compound	system	theory	remark	minimum He ion energy needed to transfer the threshold recoil energy [eV]	minimum Ne ion energy needed to transfer the threshold recoil energy [eV]	minimum Ar ion energy needed to transfer the threshold recoil energy [eV]	minimum Kr ion energy needed to transfer the threshold recoil energy [eV]	minimum Xe ion energy needed to transfer the threshold recoil energy [eV]	electron beam energy at the knock-on threshold [keV]
initially bare cubic TaN(100), then modified (added O: 7.8 per nm²)	recoil ejection of O from the surface, outermost O atom with 2 O-Ta bonds to the surface, recoil along the outward surface normal, 0.77 nm² cell, 0 K	r2SCAN molecular dynamics	not checked against measurements; r2SCAN probably overstates the slab's magnetism; from the kinematics of one elastic head-on hit from behind, so not a sputtering threshold	16.5	10.7	12.9	19.6	27.2	71.9
α-cristobalite SiO2(101) with 4.9 F per nm²	recoil ejection of F from the surface, kick 50° from the outward normal at a random open azimuth to the F atom, which has 1 F-Si bond to the surface and is outermost, 1.63 nm² cell at 0 K	r2SCAN molecular dynamics	not checked against measurements; a weaker kick sends it skimming sideways, and might free it in the end; from the kinematics of one elastic head-on hit from behind, so not a sputtering threshold	15.1	8.67	9.91	14.4	19.6	70.2